First-principles data

zincblende aluminum nitride, under uniaxial strain of +3% in the [001] direction by PBEsol+D3(BJ) → ΔE vs. the undeformed cell 5.129 meV atom⁻¹, uniaxial stress (tension positive) 5.756 GPa